Computed values

[r2SCAN molecular dynamics] initially clean m-HfO2(-111) carrying 0.8 added HF per nm², recoil ejection of F from the surface, single trajectory, F bonded to 2 Hf atoms of the slab and 0.81 Å lower than the highest atom, given 8.47 eV of kinetic energy along the outward normal, 1.31 nm² supercell, T = 0 K (remark: the fragment may still share charge with the slab where its flight was stopped): potential energy gained by the system at time 54.76 fs = 5.98 eV
[r2SCAN molecular dynamics] Si(110), with one H on each top Si atom, then modified (added HCl: 2.4 per nm²), recoil ejection of H from the surface, kick along the outward normal to the H atom, which has 1 H-Si bond to the surface and is outermost, 1.25 nm² cell at 0 K, one trajectory after a recoil of 4.033 eV: potential energy gained by the system at time 2.03 fs = 1.03 eV, potential energy gained by the system at time 4.58 fs = 2.46 eV, potential energy gained by the system at time 8.29 fs = 3.23 eV, potential energy gained by the system at time 13.4 fs = 3.53 eV